First-principles data

Y2Au5F21 (space group P2/c), (010) surface, ending in 2 F over 2 F, Au, 2 F, Au2F4 and 2 F; r²SCAN; filled surface-state position with respect to the VB maximum: 1.26 eV; unoccupied surface-state depth (Ec − Ess): 0.11 eV; mean in-plane tensile surface stress: 0.1 N/m
orthorhombic Al6Fe(001) surface (space group Cmcm, #63), top layer a half layer of Al, then Al; r²SCAN; WF: 4.35 eV